Simulation summary

diamond cubic Si (Fd-3m), (Fe_i + H_i) complex, charge +1, Cs symmetry, local vibrational mode: the highest of 2, mainly a stretch of Si-H; r²SCAN; mode frequency (harmonic): 1400 cm⁻¹; vibrational wavenumber in the harmonic approximation using a cell with 64 sites and a single k point: 1356 cm⁻¹; harmonic wavenumber with deuterium substituted for the hydrogen atom of the defect: 1003 cm⁻¹; harmonic frequency with one ²⁸Si atom 1.64 Å from the defect's H replaced by ³⁰Si: 1399 cm⁻¹